Computed values

| Formula | System | Theory | Remark | Result |
|---|---|---|---|---|
| gas-phase reaction CH3CHCHN(CH3)CH3 → CH3CHCHNCH3 + CH3 | - | r2SCAN-D4//PBE0-D3(BJ) | - | enthalpy change for the reaction at 298 K 236.6 kJ mol⁻¹ |
| gas-phase oxidative addition IrCp(CO) + H2 → IrH2Cp(CO) | - | PW6B95-D3(BJ)//ωB97X-D3(BJ) | the same calculation in ωB97M-V missed its lab check on transition metals' reaction enthalpies; strong spin-orbit coupling is left out | molar reaction enthalpy Δ_rH at T = 298 K -237.2 kJ mol⁻¹ |
| homogeneous gas-phase protolytic reaction between Rh(CH₂CHCH₂)(CO)₂ and HCOOH producing Rh(HCOO)(CO)₂ and CH₃CHCH₂ | - | PW6B95-D3(BJ)//ωB97X-D3(BJ) | the same calculation in ωB97M-V missed its lab check on transition metals' reaction enthalpies | molar reaction enthalpy Δ_rH at T = 298 K -3.1 kJ mol⁻¹ |
| gas-phase reaction NiO → Ni + O | - | r2SCAN-D4//PBE0-D3(BJ) | not checked against measurements; a ground state's spin is unsure | enthalpy change for the reaction at 298 K 414.7 kJ mol⁻¹ |
| gas-phase reaction CH3NHCN → CH3 + NHCN | - | optB88-vdW//PBE0-D3(BJ) | - | enthalpy change for the reaction at 298 K 295.0 kJ mol⁻¹ |
| the gas-phase reaction SiH3OH → SiH2OH + H | - | CCSD(T)//PBE0-D3(BJ) | not checked against measurements | enthalpy change for the reaction at 298 K 388.6 kJ mol⁻¹ |
| gas-phase reaction MoCp(CO)2(NO) → MoCp(CO)2 + NO | - | r2SCAN-D4//PBE0-D3(BJ) | not checked against measurements; a ground state's spin is unsure | enthalpy change for the reaction at 298 K 370.4 kJ mol⁻¹ |
| the gas-phase reaction SbBr3 + H2O → SbBr2(OH) + HBr | - | ωB97M(2)//PBE0-D3(BJ) | not checked against measurements | ΔH(298 K) of reaction 49.5 kJ mol⁻¹ |
| gas-phase reaction InEt2(hmds) + HF → InEt2F + SiMe3(NHSiMe3) | hmds: bis(trimethylsilyl)amido | PBE0-D3(BJ) | not checked against measurements | ΔH(298 K) of reaction -43.2 kJ mol⁻¹; ΔS of reaction at T = 298 K and p = 1 bar 57 J/(mol K) |
| gas-phase reaction MoHF4 → MoF3 + HF | - | CCSD(T)//PBE0-D3(BJ) | not checked against measurements | ΔH(298 K) of reaction 44.5 kJ mol⁻¹ |
| the gas-phase reaction GaMe2Cl + H2O → GaMeCl(OH) + CH4 | - | ωB97M(2)//PBE0-D3(BJ) | not checked against measurements | ΔH(298 K) of reaction -73.0 kJ mol⁻¹ |
| gas-phase reaction AsCl3 + NH3 → AsCl2(NH2) + HCl | - | ωB97M-V//PBE0-D3(BJ) | not checked against measurements | ΔH(298 K) of reaction 31.9 kJ mol⁻¹; free energy change ΔG for the reaction at 298 K, 1 bar 29 kJ mol⁻¹; free energy change ΔG for the reaction at 500 K, 1 bar 27 kJ mol⁻¹; free energy change ΔG for the reaction at 700 K, 1 bar 24 kJ mol⁻¹ |
| metathesis reaction TaF₅ + AlH(CH₃)₂ → TaHF₄ + Al(CH₃)₂F in the gas phase | - | CCSD(T)//ωB97X-D3(BJ) | not checked against measurements | molar reaction enthalpy Δ_rH at T = 298 K -26.4 kJ mol⁻¹ |
| gas-phase reaction Al(CH3)2Cp → Al(CH3)2 + Cp | - | PBE0-D3(BJ) | not checked against measurements | enthalpy change for the reaction at 298 K 326.7 kJ mol⁻¹; molar reaction entropy at 298 K, 1 bar 186 J/(mol K) |
| gas-phase reaction MoOF3 → MoF3 + O | - | RPBE//PBE0-D3(BJ) | not checked against measurements | enthalpy change for the reaction at 298 K 613.5 kJ mol⁻¹ |
| the gas-phase insertion SiH(CH3)3 + SiH2 → CH3Si(CH3)2SiH3 | - | ωB97M-V//ωB97X-D3(BJ) | - | molar reaction enthalpy Δ_rH at T = 298 K -215.0 kJ mol⁻¹; reaction free energy ΔG at 100 °C and 1 bar -159.4 kJ mol⁻¹; reaction free energy ΔG at 200 °C and 1 bar -144.2 kJ mol⁻¹; reaction free energy ΔG at 300 °C and 1 bar -129.2 kJ mol⁻¹; reaction free energy ΔG at 400 °C and 1 bar -114.3 kJ mol⁻¹ |
| metathesis reaction MoI₄ + Al(CH₃)₂Cl → MoClI₃ + Al(CH₃)₂I in the gas phase | - | CCSD(T)//ωB97X-D3(BJ) | not checked against measurements | molar reaction enthalpy Δ_rH at T = 298 K 28.0 kJ mol⁻¹ |
| gas-phase abstraction Pt(CH3)2(cod) + H → Pt(cyclo[CH2CH2CHCHCH2CHCHCH])(CH3)2 + H2 | cod: 1,5-cyclooctadiene | r2SCAN-D4//ωB97X-D3(BJ) | the same calculation in ωB97M-V missed its lab check on transition metals' reaction enthalpies | molar reaction enthalpy Δ_rH at T = 298 K -78.1 kJ mol⁻¹ |
| the gas-phase reaction SiH3OCH(CH3)2 → CH3C(CH3)O + SiH4 | - | ωB97M-V//PBE0-D3(BJ) | not checked against measurements | enthalpy change for the reaction at 298 K 130.9 kJ mol⁻¹ |
| gas-phase reaction cyclo[CH(CH2CH3)CH2CH2CH2CH2CH2] → cyclo[C(CHCH3)CH2CH2CH2CH2CH2] + H2 | - | optB88-vdW//PBE0-D3(BJ) | not checked against measurements | enthalpy change for the reaction at 298 K 99.1 kJ mol⁻¹ |
| gas-phase reaction HN(CH3)2 + SiH(OSiH3)3 → H2 + Si(OSiH3)3(N(CH3)2) | second reactant: a molecular model of a hydride; surface modeled: silica | ωB97M-V//ωB97X-D3(BJ) | not checked against measurements | molar reaction enthalpy Δ_rH at T = 298 K -68.4 kJ mol⁻¹; reaction free energy ΔG at 100 °C and 1 bar -52.8 kJ mol⁻¹; reaction free energy ΔG at 200 °C and 1 bar -48.5 kJ mol⁻¹; reaction free energy ΔG at 300 °C and 1 bar -44.5 kJ mol⁻¹; reaction free energy ΔG at 400 °C and 1 bar -40.7 kJ mol⁻¹ |
| gas-phase reaction Rh(EtCp)(chd) → Rh(cyclo[CH2CHCHCHCHCH]) + EtCpH | EtCpH: 1-ethylcyclopentadiene, chd: 1,3-cyclohexadiene | CCSD(T)//PBE0-D3(BJ) | not checked against measurements; a ground state's spin is unsure | enthalpy change for the reaction at 298 K 369.0 kJ mol⁻¹ |
| gas-phase reaction AlBr2I → AlBrI + Br | - | ωB97M-V//PBE0-D3(BJ) | not checked against measurements | enthalpy change for the reaction at 298 K 399.0 kJ mol⁻¹ |
| gas-phase reaction NbOCl3 → NbCl3 + O | - | rev-vdW-DF2//PBE0-D3(BJ) | not checked against measurements | enthalpy change for the reaction at 298 K 795.7 kJ mol⁻¹ |
| gas-phase addition of HCl to MoO₂Br₂ to form MoO(OH)Br₂Cl | - | PBE0-D3(BJ)//ωB97X-D3(BJ) | not checked against measurements | molar reaction enthalpy Δ_rH at T = 298 K 1.8 kJ mol⁻¹ |
| gas-phase reaction TiF4 → TiF3 + F | - | r2SCAN-D4//PBE0-D3(BJ) | - | enthalpy change for the reaction at 298 K 584.0 kJ mol⁻¹ |
| gas-phase reaction AlH(CH3)Cl → Al(CH3)Cl + H | - | optB88-vdW//PBE0-D3(BJ) | not checked against measurements | enthalpy change for the reaction at 298 K 340.7 kJ mol⁻¹ |
| the gas-phase reaction ZnMe2 + NH3 → ZnMe(NH2) + CH4 | - | r2SCAN-D4//PBE0-D3(BJ) | not checked against measurements | ΔH(298 K) of reaction -39.0 kJ mol⁻¹ |
| the gas-phase ligand exchange Rh(CH2CHCH2)3 + Al(CH3)2Cl → Rh(CH2CHCH2)2Cl + Al(CH2CHCH2)(CH3)2 | - | PW6B95-D3(BJ)//ωB97X-D3(BJ) | not checked against measurements | molar reaction enthalpy Δ_rH at T = 298 K 108.4 kJ mol⁻¹ |
| the gas-phase reaction InBr3 + H2S → InBr2(SH) + HBr | - | PBE0-D3(BJ) | not checked against measurements | ΔH(298 K) of reaction 35.5 kJ mol⁻¹; ΔS of reaction at T = 298 K and p = 1 bar 8 J/(mol K) |
| gas-phase reaction SiH3OC(CF3)(CHC(CF3)(O)) → SiH3OC(CF3)(CHCO) + CF3 | - | r2SCAN+rVV10//PBE0-D3(BJ) | not checked against measurements | enthalpy change for the reaction at 298 K 313.2 kJ mol⁻¹ |
| the gas-phase reaction AsEt3 + HF → AsEt2F + C2H6 | - | CCSD(T)//PBE0-D3(BJ) | - | ΔH(298 K) of reaction -39.9 kJ mol⁻¹ |